Computed values

LDA gives Rb4MoS4 (P-43m) a formation energy per atom of -0.95 eV/atom.
r²SCAN predicts that La4NbSe2S (Fmmm) has a formation energy per atom of -1.38 eV/atom.
BEEF-vdW predicts that FeMn (Pmma) (remark: doubtful) has a formation energy per atom of 0.07 eV/atom.
PET-OMat-S (machine-learned potential) predicts that Sc3MoN4 (P2/c) has a formation energy per atom of -1.61 eV/atom.
GGA-PBEsol predicts that Sn4SSe2Te (P4mm) has a formation energy per atom of -0.37 eV/atom.
rMS-RPBEl gives Au3Cu (Pmmn) a formation energy per atom of -0.03 eV/atom. Experimentally, Au3Cu (phase not stated) has a formation enthalpy of -16.1 kJ/mol (298 K).
RPA@r2SCAN gives HfV3Al2C2 (P3m1) a formation energy per atom of -0.53 eV/atom.
MS0 predicts that SrAu4Sn (F-43m) (remark: doubtful: it includes the strain energy of another functional's geometry) has a formation energy per atom of -0.45 eV/atom.